Calculated properties

electron-impact ion-pair formation from gas-phase Pt(CO) giving CO⁺ + Pt⁻
functional: B2GP-PLYP-D3(BJ)//ωB97X-D3(BJ)
remark: not checked against measurements; includes a large, rough spin-orbit shift
thermodynamic energy threshold E<sub>thr</sub> at 0 K: 15.10 eV

dissociation of adsorbed CH<sub>3</sub>C(C)OH into adsorbed CH<sub>3</sub>C(C)O and H on Rh(111)
functional: rev-vdW-DF2
remark: not checked against measurements
reaction energy with each species adsorbed separately: 0.07 eV

Ge-doped GaAs (F-43m, 6.9×10²⁰ cm⁻³, 3.12% of Ga sites substituted), periodically repeated neutral dopants, lattice constants fixed at the undoped r2SCAN values, no SOC
functional: HSE06 on r2SCAN geometries
remark: not checked against measurements; the sampled k-points may miss some valleys
electron Fermi energy (E<sub>F</sub> − E<sub>c</sub>) with the donors replaced by host atoms and their electrons compensated by jellium: 0.732 eV

1L-MoS<sub>2</sub>, one impact of a neutral 5 eV H atom, incident along the normal, aimed at a point 0.1 Å from the highest Mo atom, on a line that passes 1.77 Å from S at the top and 1.80 Å from S at the top, slab at 0 K
functional: r2SCAN molecular dynamics
remark: not checked against measurements; one trajectory, not a mean
substrate broken-bond count (final state): 0.00

V_O in a monoclinic-HfO<sub>2</sub>(010) stack between Pt(111) electrodes, 2.1 Å from the terminating plane of the electrode at interface 2, local bonding 3 Hf + 1 Pt, density per area 9.4×10¹³ cm⁻²
functional: PBEsol
remark: one site in one model; only its sign was checked against measurements
Δφ<sub>bn</sub> (positive if EWF rises): -0.29 eV

6-atom Pt cluster on CH<sub>3</sub>-terminated Si(111), with one CH<sub>3</sub> per top-layer Si atom, lowest total energy among the structures sampled, no cluster-surface reaction
functional: rev-vdW-DF2
remark: the same calculation in r2SCAN+rVV10 missed its lab check; a larger cell may hold a lower, longer shape; includes a reaction with the surface; rests on an intact structure that is metastable against reacting with the surface
energy gain per atom on clustering of isolated adatoms (positive if clustering is favorable): -0.51 eV
adatom detachment energy (one atom, final state an isolated adatom): 0.24 eV

WCl<sub>5</sub> on bare alpha-Al<sub>2</sub>O<sub>3</sub>(0001), coverage 0.73 per nm², reacted: split into WCl4 (on Al and O) and Cl (on Al), 1 W-Cl bond opened
functional: RPBE-D3//r2SCAN+rVV10
remark: not checked against measurements; other products may be lower
reactive chemisorption energy, gas-phase reference (negative = exothermic): -3.40 eV

reaction MoHCp(CO)3(g) + 5 H2O2(g) → Mo(s) + 5 CO2(g) + 3 CO(g) + 8 H2(g)
functional: r2SCAN+rVV10//rev-vdW-DF2
remark: this method missed its lab check, putting depositions too far uphill
E<sub>elec</sub>(products) − E<sub>elec</sub>(reactants): -10.22 eV
Gibbs free energy of reaction at 200 °C and 1 bar partial pressure of each gas: -17.66 eV
Gibbs free energy of reaction at 300 °C and 1 bar partial pressure of each gas: -18.89 eV
Gibbs free energy of reaction at 400 °C and 1 bar partial pressure of each gas: -20.12 eV

monoclinic (P21/c) Hf0.5Zr0.5O2 with Ca on 3.12% of the cation sites and compensating vacancies on 1.56% of the O sites, clamped to the polar phase's (001) plane at +3% biaxial strain, in its own lowest orientation, one quasi-random Zr16Hf15CaO63 cell
functional: LDA
remark: not checked against measurements
calculated band gap (counting any defect levels): 3.73 eV

(EtCp)Ir(CO)₂-based thermal ALD growth of Ir on the Ir(111) substrate with HI and then H<sub>2</sub> as reactants, doses: 10 Pa for 2 s then 100 Pa for 10 s then 100 Pa for 10 s, with 5 s purges
functional: a mean-field microkinetic model on optB88-vdW//rev-vdW-DF2 (worse than guessing on published processes)
remark: this model missed its lab check; the precursor already loosens a ligand as it lands; the model has no sink for the precursor's carbon, so any that stays limits growth; self-limited growth, with solid C favoured; not yet steady; growth that counts as self-limited may still rise with the dose
net growth per cycle (GPC) of Ir at 100 °C: 0.46 atoms/nm²

Ti/1H-MoS<sub>2</sub> free-standing monolayer with two adjacent top-face S monovacancies (one Ti atom)
functional: RPBE on r2SCAN+rVV10 geometries
remark: not checked against measurements; from below, a trap on the path costs more to leave
out-of-plane diffusion barrier across the sheet from the top side, from the landing site: 3.21 eV
E<sub>a</sub> for penetration of the sheet from below, from the landing site: 1.21 eV

aqueous [As(C3H2O4)(OH)4]⁻, trigonal bipyramidal, singlet, ligand bound by 1 carboxyl O; ligand, in any protonation state: malonate
functional: B3LYP-D4/C-PCM with 12 explicit outer waters
average As–O bond distance for coordinated carboxy groups: 2.013 Å
mean arsenic–oxygen distance for coordinated OH⁻: 1.752 Å
no. of H-bonds donated to outer H₂O: 2
number of hydrogen bonds accepted from outer-sphere water molecules: 6